Simulation summary

According to HSE, a tungsten dopant on a scandium site in ScNbC₂ (P6₃/mmc, hexagonal) (site fraction 1/8) has a substitution energy of 0.6 eV.

At the MACE-MPA-0 (machine-learned potential) level, a phosphorus dopant on an oxygen site (site 3 of 4) in Ba₄Zr₃O₁₀ (I4/mmm, tetragonal) (site fraction 1/20) shows a substitution energy of 5.3 eV.

According to SevenNet-0 (machine-learned potential), O substituting for N (next to 3 Hf and 3 Zr) in Hf3ZrC3N (Cm) (1 in 6) has a substitution energy of -1.8 eV.

At the HSE level, a chlorine dopant on a sulfur site (2-fold site) in KAsS₃ (P1, triclinic) (site fraction 1/18) shows a substitution energy of 0.2 eV.

At the rVV10 level, a molybdenum dopant on a hafnium site in HfS₃ (P2₁/m, monoclinic) (site fraction 1/8) shows a substitution energy of 3.5 eV.

At the GGA-PBEsol level, a scandium dopant on a zirconium site in Ba₃Zr₂PbO₉ (P3̄m1, trigonal) (site fraction 1/6) shows a substitution energy of 2.5 eV.

At the r²SCAN level, Mg substituting for Na (site 1 of 2) in KNa2SbCl6 (R3) (1 in 8) (remark: doubtful: it includes the strain energy of another functional's geometry) shows a substitution energy of 1.2 eV.

According to LDA, an oxygen dopant on a fluorine site in CsIF₆ (R3̄, rhombohedral) (site fraction 1/18) (remark: doubtful: it includes the strain energy of another functional's geometry) has a substitution energy of 3.2 eV.

According to SevenNet-0+D3(BJ) (machine-learned potential), a carbon dopant on an oxygen site (5-fold site) in Ca₂SnO₄ (Pbam, orthorhombic) (site fraction 1/32) has a substitution energy of 8.1 eV.

According to AM05, a mercury dopant on a cadmium site in Sr₂CdO₃ (Imm2, orthorhombic) (site fraction 1/5) (remark: doubtful: it includes the strain energy of another functional's geometry) has a substitution energy of 1.0 eV.

At the PET-OMat-S (machine-learned potential) level, a silicon dopant on a carbon site in Hf₄GeC₂P (P6̄m2, hexagonal) (site fraction 1/8) shows a substitution energy of 2.5 eV.

At the r²SCAN+D3(BJ) level, a tellurium dopant on a bromine site (site 2 of 5) in CsHf₂Br₉ (P2/c, monoclinic) (site fraction 1/36) (remark: doubtful: it includes the strain energy of another functional's geometry) shows a substitution energy of 2.8 eV.

According to r²SCAN+D3(BJ), a germanium dopant on an oxygen site in ilmenite CdSnO₃ (site fraction 1/24) has a substitution energy of 6.8 eV.

At the HSE level, a platinum dopant on a ruthenium site in Ru₂AlSi (P4/mmm, tetragonal) (site fraction 1/16) (remark: doubtful) shows a substitution energy of -0.9 eV.

At the PET-MAD-S 1.6 (machine-learned potential) level, a gallium dopant on an aluminum site (next to 2 P and 2 Sb) in In₂AlPSb₂ (Cm, monoclinic) (site fraction 1/6) shows a substitution energy of 0.3 eV.

At the MACE-MPA-0+D3(BJ) (machine-learned potential) level, a barium dopant on a strontium site in SrTiO₃ (R3̄c, rhombohedral) (site fraction 1/8) shows a substitution energy of 0.5 eV.

At the PET-MAD-S 1.6 (machine-learned potential) level, a lead dopant on a tin site in D019 Ti₃Sn (P6₃/mmc, hexagonal) (site fraction 1/6) shows a substitution energy of 0.9 eV.

At the MS0 level, a tungsten dopant on a zirconium site in ZrS (P4/nmm, tetragonal) (site fraction 1/16) (remark: doubtful: it includes the strain energy of another functional's geometry) shows a substitution energy of 3.4 eV.

According to LDA, a chlorine dopant on a sulfur site (site 2 of 2) in Sc₆Ge₂PS₃ (P1̄, triclinic) (site fraction 1/9) (remark: doubtful: it includes the strain energy of another functional's geometry) has a substitution energy of 1.0 eV.

According to GGA-PBEsol, a palladium dopant on a copper site in IrCu₂ (P3̄m1, trigonal) (site fraction 1/18) has a substitution energy of -0.1 eV.

At the r²SCAN level, a zinc dopant on a platinum site in YPtPdIn (F4̄3m, cubic) (site fraction 1/8) shows a substitution energy of 1.4 eV.

At the r²SCAN level, a lutetium dopant on a scandium site in wolframite-type ScTaO₄ (site fraction 1/4) shows a substitution energy of -0.1 eV.

At the LDA level, a nickel dopant on a copper site in Cu₂In₂Sb (C2/m, monoclinic) (site fraction 1/12) (remark: doubtful: it includes the strain energy of another functional's geometry) shows a substitution energy of -0.4 eV.

At the HSE level, a ruthenium dopant on a vanadium site (site 1 of 3) in V₅S₈ (C2/m, monoclinic) (site fraction 1/10) (remark: doubtful: it includes the strain energy of another functional's geometry) shows a substitution energy of 1.6 eV.

According to r²SCAN+SOC, a germanium dopant on a carbon site (next to 3 Mo and 3 Zr) in Zr₂TiMoC₄ (R3m, rhombohedral) (site fraction 1/16) (remark: doubtful: the cell, or its vacuum, may be too small for this result) has a substitution energy of 1.9 eV.

At the MACE-MPA-0 (machine-learned potential) level, Cu substituting for Ni in Tb2NiAs2 (P63/mmc) (1 in 6) shows a substitution energy of 0.3 eV.

According to r²SCAN+rVV10, a chlorine dopant on an oxygen site (site 1 of 4) in LaCrO₄ (P2₁/c, monoclinic) (site fraction 1/16) (remark: doubtful: it includes the strain energy of another functional's geometry) has a substitution energy of 1.5 eV.

According to HSE, an indium dopant on a tin site in La₃Y₂Sn₃ (P6₃/mcm, hexagonal) (site fraction 1/12) (remark: doubtful: it includes the strain energy of another functional's geometry) has a substitution energy of 0.9 eV.

According to r²SCAN-L, a tantalum dopant on a scandium site in ScAg₂Sb (P4/mmm, tetragonal) (site fraction 1/8) (remark: doubtful: it includes the strain energy of another functional's geometry) has a substitution energy of 2.7 eV.

According to GGA-PBEsol, a lead dopant on an aluminum site in Mg₆GaAl (P4/mmm, tetragonal) (site fraction 1/4) has a substitution energy of -0.3 eV.

At the r²SCAN level, Bi substituting for Te in Li8N2Te (I41md) (1 in 4) shows a substitution energy of 2.5 eV.

At the r²SCAN level, a silicon dopant on an arsenic site (next to 2 Al and 2 In) in In₄AlPAs₄ (I4̄m2, tetragonal) (site fraction 1/12) shows a substitution energy of 2.1 eV.